A Sb_Se center in a sheet of ordered GaSe0.5S0.5 (1 in 8) was studied in HISS (remark: doubtful), where its ionization energy equals 6.56 eV.
Within PBE0@PBE, the (001) surface of Ba2HfO4 (space group I4/mmm) (13.3 Å film) is found to have an ionization energy of 5.31 eV.
The (11-20) surface of Th2N2Se (space group P-3m1) (8.0 Å film) was studied in mBEEF, where its ionization energy equals 4.30 eV.
The (010) surface plane of Rb2Pd3S4 (space group Fddd, #70) (5.4 Å film) was studied in DFT-LDA, where its ionization energy equals 3.67 eV.
The (010) surface plane of MgCu2SiSSe3 (space group Cm, #8) (4.0 Å film) was studied in PBEsol+D3, where its ionization energy equals 5.46 eV.
Within HSE12s, a neutral I vacancy (next to 3 Ge) in a sheet of SrGe2I6 (27-atom cell) is found to have an ionization energy of 4.75 eV.
The (101) surface plane of K2OsO2Cl4 (space group I4/mmm, #139) (10.8 Å film) was studied in DFT-LDA, where its ionization energy equals 6.05 eV.
Within HSE03, the (110) surface plane of ordered InGa0.5Al0.5S3 (space group C2/c, #15) (8.3 Å film) is found to have an ionization energy of 6.74 eV.